DFT results

DFT-PBEsol predicts that Ba2Sb (space group Fm-3m) has a bulk modulus of 27 GPa.

HSEsol predicts that Sn3Ag2 (space group #164) has a bulk modulus of 67 GPa.

DFT-PBEsol gives Rb2CdZnF6 (space group Fm-3m) a bulk modulus of 70 GPa.

DFT-PBEsol gives ZnScBa (space group #123) a bulk modulus of 31 GPa.

MACE-MPA-0 (machine-learned potential) predicts that RuCuAg2 (space group #99) has a bulk modulus of 119 GPa.

DFT-PBEsol gives Y2CaSbN (space group #123) a bulk modulus of 84 GPa.

rVV10 predicts that V2CSe2 (space group #166) has a bulk modulus of 67 GPa.

DFT-r2SCAN gives RhPdYMg (space group #216) a bulk modulus of 108 GPa.

DFT-PBEsol gives Zn4CuPtLa2 (space group #38) a bulk modulus of 85 GPa.

DFT-HSE06 predicts that Pt2LaSrP2 (space group #164) has a bulk modulus of 104 GPa.

DFT-PBEsol predicts that YCaSe2 (space group #123) has a bulk modulus of 70 GPa.

DFT-HSE06 predicts that AlB3N3P (space group #160) has a bulk modulus of 238 GPa.

DFT-PBEsol gives AgCaScF6 (space group P3) a bulk modulus of 103 GPa.

rVV10 gives SnReS4 (space group Cm) a bulk modulus of 41 GPa.

DFT-PBEsol gives VTi2CN2 (space group #139) a bulk modulus of 302 GPa.

PET-MAD-S 1.6 (machine-learned potential) gives Al4NbZr (space group #216) a bulk modulus of 126 GPa.

MACE-MPA-0 (machine-learned potential) predicts that Ga2GeS (space group #122) has a bulk modulus of 57 GPa.

PET-MAD-S 1.6 (machine-learned potential) gives CdPbSTe (space group #160) a bulk modulus of 23 GPa.

PET-MAD-S 1.6+D3(BJ) (machine-learned potential) gives Ga2Al4P3Bi3 (space group P-4m2) a bulk modulus of 60 GPa.

SevenNet-0 (machine-learned potential) gives Ga2SSe2 (space group #8) a bulk modulus of 24 GPa.

DFT-PBEsol predicts that MgYCu3Ag (space group R3m) has a bulk modulus of 102 GPa.

MACE-MPA-0 (machine-learned potential) gives WZr2N3 (space group #71) a bulk modulus of 273 GPa.

DFT-PBEsol gives CrZr2N (space group #166) a bulk modulus of 134 GPa.

DFT-HSE06 gives MoW4Ta2 (space group #166) a bulk modulus of 288 GPa.

DFT-PBEsol predicts that SrPH (space group R3m) has a bulk modulus of 41 GPa.

PET-OMat-S (machine-learned potential) gives Ge3Si11 (space group I-4m2) a bulk modulus of 81 GPa.

DFT-HSE06 predicts that Rh7Ti (space group #225) has a bulk modulus of 279 GPa.

DFT-PBEsol gives Gd3C (space group #71) a bulk modulus of 50 GPa.

DFT-PBEsol gives NiFe3PdCr (space group #160) (remark: doubtful) a bulk modulus of 166 GPa.

DFT-PBEsol predicts that ZrHfN2O (space group #107) has a bulk modulus of 163 GPa.

DFT-PBEsol gives In3AlAsSb3 (space group P3m1) a bulk modulus of 48 GPa.

DFT-HSE06 gives GaZr4GeC2 (space group #187) a bulk modulus of 147 GPa.